First-principles data

orthorhombic BiAgLi₂ (Cmcm, #63) was studied in DFT-r2SCAN, where its calculated density equals 6.30 g/cc, its energy above the convex hull of competing phases equals 48 meV/atom and its atomisation energy per atom equals 2.45 eV per atom.
Within DFT-r2SCAN, rhombohedral Cd₃Pt₁₅Gd₂ (R3̄m, #166) is found to have a calculated density of 17.85 g/cc, an energy above the convex hull of competing phases of 49 meV/atom, an atomisation energy per atom of 5.35 eV per atom and a D(EF) of 0.99 per eV per atom.
Within DFT-r2SCAN, hexagonal CoCsH₃ (P6₃/mmc, #194) is found to have a calculated density of 4.24 g/cc, an energy above the convex hull of competing phases of -24 meV/atom, an atomisation energy per atom of 2.71 eV per atom and a D(EF) of 0.05 per eV per atom.
tetragonal ZnLaSb₂ (P4/nmm, #129) was studied in DFT-r2SCAN, where its calculated density equals 6.98 g/cc, its energy above the convex hull of competing phases equals 69 meV/atom, its atomisation energy per atom equals 3.38 eV per atom and its D(EF) equals 0.37 per eV per atom.
Within r2SCAN+U+rVV10, monoclinic W₂Mn₃Cl₁₂ (C2/m, #12) is found to have a calculated density of 3.75 g/cc.
Within DFT-r2SCAN, hexagonal Ga₃Nb₃Ti₂ (P6₃/mcm, #193) is found to have a calculated density of 7.35 g/cc, an energy above the convex hull of competing phases of 56 meV/atom, an atomisation energy per atom of 5.06 eV per atom and a D(EF) of 0.77 per eV per atom.
Within DFT-r2SCAN, trigonal Mn₃Cl₂ (P3̄m1, #164) is found to have a calculated density of 3.86 g/cc, an energy above the convex hull of competing phases of 269 meV/atom, an atomisation energy per atom of 3.16 eV per atom and a D(EF) of 0.28 per eV per atom.
orthorhombic FeCuCa₂O₄ (Imma, #74) was studied in r2SCAN+rVV10, where its calculated density equals 3.98 g/cc and its atomisation energy per atom equals 5.27 eV per atom.
Within DFT-r2SCAN, hexagonal Cr₃BaS₃ (P6₃/m, #176) is found to have a calculated density of 4.51 g/cc, an atomisation energy per atom of 4.18 eV per atom and a D(EF) of 0.38 per eV per atom.
Within DFT-r2SCAN, Ca3Co7Ni2B6 (Cmmm) is found to have a calculated density of 6.16 g/cc and an energy above the convex hull of competing phases of 46 meV/atom.
monoclinic Ga₂MnI₈ (C2/m, #12) was studied in r2SCAN+U+rVV10, where its calculated density equals 4.68 g/cc and its energy above the convex hull of competing phases equals 5 meV/atom.
BaAuP (P63/mmc) was studied in r2SCAN+rVV10, where its calculated density equals 7.98 g/cc, its energy above the convex hull of competing phases equals -94 meV/atom, its atomisation energy per atom equals 4.23 eV per atom and its D(EF) equals 0.08 per eV per atom.